Calculated properties

Ta₈NbMo₂ [C2/m, monoclinic] by DFT (r2SCAN) (remark: metallic, and in good metals electrons carry most of the heat) → ratio of bulk to shear moduli (K/G) 3.11, longitudinal speed of sound 4.49 km/s, S-wave velocity VS 2.13 km/s, Debye sound velocity vD 2.40 km/s, Debye characteristic temperature 275 K, minimal lattice thermal conductivity (k_min) 0.72 W m⁻¹ K⁻¹
IrSbAs [P2₁/c, monoclinic] by DFT (r2SCAN) → ratio of bulk to shear moduli (K/G) 1.53, longitudinal speed of sound 5.09 km/s, S-wave velocity VS 3.01 km/s, Debye sound velocity vD 3.33 km/s, Debye characteristic temperature 366 K, minimal lattice thermal conductivity (k_min) 0.84 W m⁻¹ K⁻¹
IrZn4 [C2/c] by DFT (r2SCAN) (remark: metallic, and in good metals electrons carry most of the heat) → ratio of bulk to shear moduli (K/G) 2.56, longitudinal speed of sound 4.38 km/s, S-wave velocity VS 2.22 km/s, Debye sound velocity vD 2.49 km/s, Debye characteristic temperature 309 K, minimal lattice thermal conductivity (k_min) 0.85 W m⁻¹ K⁻¹
Mg2BiS [R-3m] by DFT (r2SCAN) (remark: metallic, and in good metals electrons carry most of the heat) → ratio of bulk to shear moduli (K/G) 3.12, longitudinal speed of sound 3.92 km/s, S-wave velocity VS 1.86 km/s, Debye sound velocity vD 2.09 km/s, Debye characteristic temperature 221 K, minimal lattice thermal conductivity (k_min) 0.54 W m⁻¹ K⁻¹
Ca₃Au₄Ge₂ [C2/m, monoclinic] by DFT (r2SCAN) (remark: metallic, and in good metals electrons carry most of the heat) → ratio of bulk to shear moduli (K/G) 2.42, longitudinal speed of sound 3.47 km/s, S-wave velocity VS 1.79 km/s, Debye sound velocity vD 2.01 km/s, Debye characteristic temperature 214 K, minimal lattice thermal conductivity (k_min) 0.50 W m⁻¹ K⁻¹
YbMgSi [Pnma, orthorhombic] by DFT (r2SCAN) (remark: metallic, and in good metals electrons carry most of the heat) → ratio of bulk to shear moduli (K/G) 1.31, longitudinal speed of sound 4.51 km/s, S-wave velocity VS 2.77 km/s, Debye sound velocity vD 3.06 km/s, Debye characteristic temperature 326 K, minimal lattice thermal conductivity (k_min) 0.72 W m⁻¹ K⁻¹
MnIrGe [P6̄2m, hexagonal] by DFT (r2SCAN) (remark: metallic, and in good metals electrons carry most of the heat) → ratio of bulk to shear moduli (K/G) 2.45, longitudinal speed of sound 4.82 km/s, S-wave velocity VS 2.48 km/s, Debye sound velocity vD 2.78 km/s, Debye characteristic temperature 335 K, minimal lattice thermal conductivity (k_min) 0.89 W m⁻¹ K⁻¹
Sr₂PtCuP₂ [P6̄m2, hexagonal] by DFT (r2SCAN) (remark: metallic, and in good metals electrons carry most of the heat) → ratio of bulk to shear moduli (K/G) 1.82, longitudinal speed of sound 4.72 km/s, S-wave velocity VS 2.66 km/s, Debye sound velocity vD 2.96 km/s, Debye characteristic temperature 317 K, minimal lattice thermal conductivity (k_min) 0.73 W m⁻¹ K⁻¹